First-principles data

pair of neutral Y and Xe atoms in vacuum, lowest-energy state found, with respect to the isolated atoms by scalar-relativistic ωB97M-V (remark: not checked against measurements) → interaction energy (0.8 Å apart) 630.3 eV, interaction energy (0.9 Å apart) 406.1 eV, interaction energy (1 Å apart) 274.4 eV, interaction energy (1.1 Å apart) 190.8 eV, interaction energy (1.2 Å apart) 134.7 eV, interaction energy (1.3 Å apart) 96.13 eV
pair of neutral Fe and Sb atoms in vacuum, lowest-energy state found, with respect to the isolated atoms by scalar-relativistic LDA (remark: not checked against measurements) → interaction energy (2.2 Å apart) -2.907 eV
pair of neutral Ga and Ag atoms in vacuum, lowest-energy state found, with respect to the isolated atoms by scalar-relativistic ωB97M-V (remark: not checked against measurements) → interaction energy (0.3 Å apart) 9067.4 eV, interaction energy (0.35 Å apart) 6062.3 eV, interaction energy (0.4 Å apart) 4230.2 eV, interaction energy (0.45 Å apart) 3054.9 eV, interaction energy (0.5 Å apart) 2181.4 eV, interaction energy (0.6 Å apart) 1155.6 eV
pair of neutral O and In atoms in vacuum, lowest-energy state found, with respect to the isolated atoms by scalar-relativistic MP2 (remark: not checked against measurements) → interaction energy (0.5 Å apart) 800.7 eV, interaction energy (0.6 Å apart) 443.6 eV, interaction energy (0.7 Å apart) 257.5 eV, interaction energy (0.8 Å apart) 155.3 eV, interaction energy (0.9 Å apart) 96.06 eV, interaction energy (1 Å apart) 59.70 eV
pair of neutral Sc and I atoms in vacuum, lowest-energy state found, with respect to the isolated atoms by scalar-relativistic Hartree-Fock (remark: not checked against measurements) → interaction energy (1.2 Å apart) 90.17 eV, interaction energy (1.3 Å apart) 63.23 eV, interaction energy (1.4 Å apart) 44.75 eV, interaction energy (1.5 Å apart) 31.50 eV, interaction energy (1.6 Å apart) 21.95 eV, interaction energy (1.8 Å apart) 9.650 eV
pair of neutral F and Sr atoms in vacuum, lowest-energy state found, with respect to the isolated atoms by scalar-relativistic CCSD(T) (remark: not checked against measurements) → interaction energy (0.45 Å apart) 963.1 eV, interaction energy (0.5 Å apart) 720.3 eV, interaction energy (0.6 Å apart) 419.8 eV, interaction energy (0.7 Å apart) 244.5 eV, interaction energy (0.8 Å apart) 141.9 eV, interaction energy (0.9 Å apart) 83.53 eV
pair of neutral Be and Ca atoms in vacuum, lowest-energy state found, with respect to the isolated atoms by scalar-relativistic Hartree-Fock (remark: not checked against measurements) → interaction energy (0.3 Å apart) 859.1 eV, interaction energy (0.35 Å apart) 598.7 eV, interaction energy (0.4 Å apart) 431.4 eV, interaction energy (0.45 Å apart) 321.5 eV, interaction energy (0.5 Å apart) 247.4 eV, interaction energy (0.6 Å apart) 157.2 eV
an isolated pair of neutral B and Rb atoms, lowest electronic state found, relative to the separate atoms by scalar-relativistic LDA (remark: not checked against measurements) → interaction energy (0.4 Å apart) 806.0 eV, interaction energy (0.45 Å apart) 585.7 eV, interaction energy (0.5 Å apart) 435.7 eV, interaction energy (0.6 Å apart) 257.8 eV, interaction energy (0.7 Å apart) 162.7 eV, interaction energy (0.8 Å apart) 105.1 eV
pair of neutral S and Sb atoms in vacuum, lowest-energy state found, with respect to the isolated atoms by scalar-relativistic r²SCAN (remark: not checked against measurements) → interaction energy (0.25 Å apart) 8598.2 eV, interaction energy (0.3 Å apart) 5743.3 eV, interaction energy (0.35 Å apart) 3940.1 eV, interaction energy (0.4 Å apart) 2765.0 eV, interaction energy (0.45 Å apart) 2002.7 eV, interaction energy (0.5 Å apart) 1493.5 eV
pair of neutral Ga and Zr atoms in vacuum, lowest-energy state found, with respect to the isolated atoms by scalar-relativistic Hartree-Fock (remark: not checked against measurements) → interaction energy (0.3 Å apart) 7961.9 eV, interaction energy (0.35 Å apart) 5369.3 eV, interaction energy (0.4 Å apart) 3730.2 eV, interaction energy (0.45 Å apart) 2658.5 eV, interaction energy (0.5 Å apart) 1958.1 eV, interaction energy (0.6 Å apart) 1072.8 eV
pair of neutral Hf and Au atoms in vacuum, lowest-energy state found, with respect to the isolated atoms by scalar-relativistic MP2 (remark: not checked against measurements; lacks spin-orbit coupling, which matters here; less sure, as one determinant describes the pair poorly) → interaction energy (1.5 Å apart) 27.31 eV
pair of neutral Al and Pd atoms in vacuum, lowest-energy state found, with respect to the isolated atoms by scalar-relativistic PBE0 (remark: not checked against measurements) → interaction energy (1.8 Å apart) -0.963 eV, interaction energy (2 Å apart) -2.400 eV
pair of neutral N and Co atoms in vacuum, lowest-energy state found, with respect to the isolated atoms by scalar-relativistic r²SCAN (remark: not checked against measurements) → interaction energy (0.4 Å apart) 764.0 eV, interaction energy (0.45 Å apart) 547.0 eV, interaction energy (0.5 Å apart) 386.6 eV
pair of neutral In and Sn atoms in vacuum, lowest-energy state found, with respect to the isolated atoms by scalar-relativistic Hartree-Fock (remark: not checked against measurements) → interaction energy (0.35 Å apart) 9186.7 eV, interaction energy (0.4 Å apart) 6381.9 eV, interaction energy (0.45 Å apart) 4641.3 eV, interaction energy (0.5 Å apart) 3464.9 eV, interaction energy (0.6 Å apart) 1978.4 eV, interaction energy (0.7 Å apart) 1147.9 eV
pair of neutral Ca and Sr atoms in vacuum, lowest-energy state found, with respect to the isolated atoms by scalar-relativistic ωB97M-V (remark: not checked against measurements) → interaction energy (2 Å apart) 6.441 eV, interaction energy (2.2 Å apart) 4.297 eV, interaction energy (2.4 Å apart) 3.214 eV, interaction energy (2.6 Å apart) 2.585 eV, interaction energy (2.8 Å apart) 1.954 eV, interaction energy (3 Å apart) 1.422 eV
an isolated pair of neutral Ni and Zn atoms, lowest electronic state found, relative to the separate atoms by scalar-relativistic LDA (remark: not checked against measurements) → interaction energy (2 Å apart) -1.063 eV, interaction energy (2.2 Å apart) -1.199 eV
pair of neutral Se and Pb atoms in vacuum, lowest-energy state found, with respect to the isolated atoms by scalar-relativistic MP2 (remark: not checked against measurements) → interaction energy (0.7 Å apart) 1036.6 eV, interaction energy (0.8 Å apart) 627.9 eV, interaction energy (0.9 Å apart) 385.4 eV, interaction energy (1 Å apart) 239.3 eV
pair of neutral Ge and Rb atoms in vacuum, lowest-energy state found, with respect to the isolated atoms by scalar-relativistic LDA (remark: not checked against measurements) → interaction energy (0.7 Å apart) 589.9 eV, interaction energy (0.8 Å apart) 348.0 eV, interaction energy (0.9 Å apart) 217.9 eV, interaction energy (1 Å apart) 142.3 eV, interaction energy (1.1 Å apart) 94.95 eV, interaction energy (1.2 Å apart) 63.90 eV
an isolated pair of neutral S and Cd atoms, lowest electronic state found, relative to the separate atoms by scalar-relativistic ωB97M-V (remark: not checked against measurements) → interaction energy (0.6 Å apart) 820.0 eV, interaction energy (0.7 Å apart) 499.1 eV, interaction energy (0.8 Å apart) 297.6 eV, interaction energy (0.9 Å apart) 179.7 eV, interaction energy (1 Å apart) 111.7 eV, interaction energy (1.1 Å apart) 71.38 eV
an isolated pair of neutral Cu and Tc atoms, lowest electronic state found, relative to the separate atoms by scalar-relativistic LDA (remark: not checked against measurements) → interaction energy (1.3 Å apart) 26.39 eV, interaction energy (1.4 Å apart) 15.90 eV, interaction energy (1.5 Å apart) 9.139 eV, interaction energy (1.6 Å apart) 4.597 eV, interaction energy (1.8 Å apart) -0.282 eV, interaction energy (2 Å apart) -2.122 eV
pair of neutral Sn and Os atoms in vacuum, lowest-energy state found, with respect to the isolated atoms by scalar-relativistic LDA (remark: not checked against measurements; lacks spin-orbit coupling, which matters here) → interaction energy (1.8 Å apart) 4.232 eV, interaction energy (2 Å apart) -2.040 eV, interaction energy (2.2 Å apart) -4.355 eV
pair of neutral As and Sr atoms in vacuum, lowest-energy state found, with respect to the isolated atoms by scalar-relativistic ωB97M-V (remark: not checked against measurements) → interaction energy (2.2 Å apart) 0.620 eV, interaction energy (2.4 Å apart) -0.227 eV
an isolated pair of neutral Cu and Rb atoms, lowest electronic state found, relative to the separate atoms by scalar-relativistic ωB97M-V (remark: not checked against measurements) → interaction energy (0.6 Å apart) 968.5 eV, interaction energy (0.7 Å apart) 548.7 eV, interaction energy (0.8 Å apart) 309.3 eV, interaction energy (0.9 Å apart) 182.6 eV, interaction energy (1 Å apart) 112.3 eV, interaction energy (1.1 Å apart) 71.05 eV
pair of neutral Mg and Ag atoms in vacuum, lowest-energy state found, with respect to the isolated atoms by scalar-relativistic r²SCAN (remark: not checked against measurements) → interaction energy (1.1 Å apart) 62.34 eV, interaction energy (1.2 Å apart) 39.49 eV, interaction energy (1.3 Å apart) 25.22 eV, interaction energy (1.4 Å apart) 16.19 eV, interaction energy (1.5 Å apart) 10.37 eV, interaction energy (1.6 Å apart) 6.550 eV